DFT results

- TaNbBr5Cl3 (P1): optB86b-vdW (remark: doubtful: it includes the strain energy of another functional's geometry) energy relative to the composition-weighted average of Nb2Br5Cl3 and Ta2Br5Cl3 in their Cm forms -3.397 meV atom⁻¹